compound, system, theory, remark, result
F atom elimination from gaseous CF3CH=CHF upon electron capture to leave the CF3CHCH⁻ anion, "parent molecule: (E)-1,3,3,3-tetrafluoropropene", r2SCAN-D4//ωB97X-D3(BJ), not checked against measurements, "Eth (thermochemical, 0 K) 3.79 eV"
aqueous [HfF6]²⁻, "octahedral, singlet", B3LYP-D4/C-PCM with no outer waters, -, internuclear distance of the Hf–F bond 2.032 Å